Compound, Symmetry, Case, Theory, "d_min(Ru–Al), q = +2 [angstrom]", "d_min(Ru–Al), q = +1 [angstrom]"
Al4Sb3As, P-43m, "interstitial Ru, an ordered alloy", DD-RSH-CAM, 2.74, 2.70